First-principles data

According to r²SCAN, Sc6As3P2Se (space group C2/m) (remark: metallic, and in good metals electrons carry most of the heat) has a bulk over shear modulus of 1.43, a longitudinal sound speed of 6.45 km/s, a transverse sound speed of 3.88 km/s, a mean sound speed of 4.29 km/s, a Debye temperature of 471 K and a minimum lattice thermal conductivity of 1.1 W/(m K).
According to r²SCAN, LaScAs2 (space group R-3m) has a shear modulus of 48.0 GPa, a Young's modulus of 120 GPa, a Poisson ratio of 0.25, a density of 5.55 g/cm³, a hydrostatic bulk modulus of 78.4 GPa and a universal anisotropy index of 0.49.
At the r²SCAN level, Au4ZrY (space group P4/mmm) shows an elastic constant (C11) of 163 GPa, an elastic constant (C12) of 123 GPa, an elastic constant (C13) of 98.6 GPa, an elastic constant (C33) of 244 GPa, an elastic constant (C44) of 50.0 GPa and an elastic constant (C66) of 85.3 GPa.
According to r²SCAN, RhBO3 (space group R-3c) has a hole mass (in the ab plane) of 3.6 m_e and a hole mass (along c) of 2.6 m_e.
At the r²SCAN+rVV10 shifted to the HSE06 gap level, C6H9N7O3 (space group P-1) shows a refractive index at long wavelengths of 1.77, an electronic permittivity of 3.12, a refractive index at 589 nm of 1.82, a birefringence at long wavelengths of 0.517, a birefringence at 589 nm of 0.596 and a Abbe number of 16.
At the r²SCAN level, AuCu4Sb (space group F-43m) (remark: metallic, and in good metals electrons carry most of the heat) shows a bulk over shear modulus of 3.29, a longitudinal sound speed of 4.09 km/s, a transverse sound speed of 1.90 km/s, a mean sound speed of 2.14 km/s, a Debye temperature of 262 K and a minimum lattice thermal conductivity of 0.74 W/(m K).
According to r²SCAN, In3Au7 (space group P-3c1) has a unscreened plasma energy of free electrons of 4.72 eV, a least unscreened plasma energy over polarisations of 4.18 eV, a plasmonic quality −ε1/ε2 at 633 nm of 0.74, a sunlight absorbed by an opaque piece of 26 %, a daylight through a 10 nm film of 19 % and a width of hyperbolic range of 0.00 eV.
According to r²SCAN+U shifted to the HSE06 gap, MnUF6·3H2O (space group C2/c) has an onset of direct absorption at 1 per μm of 3.62 eV, a calculated onset above band gap of 0.08 eV, an onset of direct absorption at 10 per μm of 7.34 eV, a direct absorption at 589 nm of 0.00 per μm and an efficiency of an ideal solar cell 0.5 μm thick by direct absorption of 0.5 %.
At the r²SCAN level, K2BiPuO6 (space group Fm-3m) shows a formation energy of -2.07 eV per atom.
According to r²SCAN, InCuPtPd (space group I-4m2) has a quadrupole coupling size (Cu) of 11.2 MHz, a highest NQR line (Cu) of 5.60 MHz, a field gradient Vzz (In) of -4.94 ×10²¹ V/m², a field gradient's asymmetry (In) of 0.00, a quadrupole coupling size (In) of 92.2 MHz and a highest NQR line (In) of 15.4 MHz.
At the r²SCAN level, SrLiB9O15 (space group R3c) shows an electrons per atom (filled shells, B 2p) of 1.1, a band centre from the valence band top (filled shells, B 2p) of -4.84 eV, an electrons per atom (filled shells, O 2p) of 4.9 and a band centre from the valence band top (filled shells, O 2p) of -2.97 eV.
At the r²SCAN level, Sn2Y4Ge (space group C2/m) shows a field gradient Vzz (Sn) of 19.0 ×10²¹ V/m², a field gradient's asymmetry (Sn) of 0.46, a field gradient Vzz (Ge) of 10.8 ×10²¹ V/m², a field gradient's asymmetry (Ge) of 0.16, a quadrupole coupling size (Ge) of 51.4 MHz and a highest NQR line (Ge) of 8.55 MHz.